We ran HSE on ZnWO4 (space group No. 13) and found that its theoretical E_gap is 4.41 eV.